DFT results

r2SCAN meta-GGA gives intermetallic YAg3Al [P21/m] a states at the Fermi level of 0.39 per eV per atom.
r2SCAN+U predicts that Cs2UI2Br4 [I4/mmm] has a volume of 43 Å³/atom.
r2SCAN meta-GGA gives intermetallic Sr2AgIn2 [Amm2] a wavelength (dip in reflectance) of 520 nm and a reflectance (dip in reflectance) of 43 %.
r2SCAN+rVV10 predicts that the thallium magnesium chloride Tl4MgCl6 [R-3c] has a quadrupole coupling size (Cl) of 5.14 MHz and a highest NQR line (Cl) of 2.71 MHz.
r2SCAN+rVV10 gives the rubidium yttrium bismuth sulfide Rb2YBiS4 [P2/m] an energy above hull of 0.0 meV/atom, a cohesive energy of 4.17 eV/atom, a density of 4.48 g/cm³ and a formation energy with spin-orbit coupling of -1.515 eV/atom.
r2SCAN meta-GGA gives the lanthanum cerium actinium nitride LaCe2AcN4 [P2/m] a resistivity times mean free path along worst axis of 49.6 ×10⁻¹⁶ Ω m².
r2SCAN shifted to the HSE06 gap predicts that the barium strontium rhenium nitride Ba2SrRe2N6 [C2/m] has a refractive index at 589 nm (at 10° from c) of 2.19, a refractive index at 589 nm (along b) of 2.48 and a refractive index at 589 nm (at 22° from a) of 2.49.
r2SCAN meta-GGA predicts that KBe4(BO3)3 [P2/c] has an energy above hull of 0.0 meV/atom, a cohesive energy of 6.32 eV/atom and a density of 2.69 g/cm³.